According to r2SCAN meta-GGA, the V_S⁰ defect in tetragonal La₄Si₂O₇S₃ in I4₁/amd (under S-rich growth conditions, 4a site at x = 0, y = 0.75, z = 0.12) has a defect formation energy (no ionic relaxation) of 4.82 eV and a change in net magnetic moment of 0.0 μ_B.
At the r2SCAN meta-GGA level, the V_Li⁰ defect in tetragonal In₉Y₅Li₂ in P4/nmm (4f site (0.75, 0.25, 0.4), under Li-rich conditions) shows a defect formation energy (no ionic relaxation) of 0.92 eV.
At the r2SCAN+rVV10 level, the V_Se⁰ defect in rhombohedral ScSiSe₃ in R3̄ (Se-rich conditions) shows a defect formation energy (no ionic relaxation) of 3.67 eV and a change in net magnetic moment of 0.0 μ_B.
At the r2SCAN meta-GGA level, the V_B⁰ defect in orthorhombic MgB₄ in Pnma (Wyckoff position 8d at (0.13, 0.06, 0.44), in the B-rich limit) shows a defect formation energy (no ionic relaxation) of 3.25 eV.
According to r2SCAN+rVV10, the V_Ga⁰ defect in cubic Ga₄Sb₃As in P4̄3m (Ga-rich conditions) has a defect formation energy (no ionic relaxation) of 2.79 eV.
At the r2SCAN meta-GGA level, the V_Rb⁰ defect in trigonal Rb₂W₃O₁₂Te in P31c (rubidium-rich environment, lattice site 2b: x/a = 1/3, y/b = 2/3, z/c = 0) shows a defect formation energy (no ionic relaxation) of 5.85 eV and a change in net magnetic moment of 1 μ_B.
According to r2SCAN meta-GGA, the V_Ti⁰ defect in orthorhombic NiTiP in Pnma (Ti-rich conditions) has a defect formation energy (no ionic relaxation) of 2.38 eV and a change in net magnetic moment of 0.0 μ_B.
At the r2SCAN meta-GGA level, the V_N⁰ defect in rhombohedral Al₆C₃N₂ in R3̄m (N-rich conditions) shows a defect formation energy (no ionic relaxation) of 5.21 eV.
According to r2SCAN meta-GGA, the V_Si⁰ defect in cubic NiCo₃Si₈ in Pm3̄m (Si-rich conditions) has a defect formation energy (no ionic relaxation) of 2.58 eV and a change in net magnetic moment of 0.0 μ_B.
According to r2SCAN+rVV10, the V_Pt⁰ defect in 1T-PtTe₂ (Pt-rich conditions) has a defect formation energy (no ionic relaxation) of 2.08 eV and a change in net magnetic moment of 0.0 μ_B.
At the r2SCAN meta-GGA level, the V_S⁰ defect in Chevrel-phase Mo₃S₄ (Wyckoff position 6c at (0, 0, 0.22), S-rich limit) shows a defect formation energy (no ionic relaxation) of 2.93 eV and a change in net magnetic moment of 0.0 μ_B.
At the r2SCAN meta-GGA level, the V_Ag⁰ defect in cubic InAg₂Mg in Fm3̄m (Ag-rich conditions) shows a defect formation energy (no ionic relaxation) of 0.29 eV and a change in net magnetic moment of 0.0 μ_B.